DFT results

Calculations on the I-transfer step from adsorbed MoO$_2$I$_2$ to the Mo(321) surface, MoO$_2$I$_2$* → MoO$_2$I* + I* with optB88-vdW//rev-vdW-DF2 (remark: the same calculation in rev-vdW-DF2 missed its lab check; it probably has a faster way to split) yield a transition-state energy relative to the adsorbed reactant of 0.20 eV and a transition-state energy relative to the gas-phase reactant of -6.70 eV. With RPBE on rescaled rev-vdW-DF2 geometries, we obtain for the As_Co defect 0.9 Å beneath the Co/Si-terminated (100) surface of CoSi (As moves off-site on relaxation) (remark: the same calculation in rev-vdW-DF2 missed its lab check on pure metals; the clean slab may be magnetic) a reaction energy for substituting As for Co, consuming AsH$_3$(g) and releasing 3/2 H$_2$(g) and ferromagnetic Co(s) of -0.01 eV.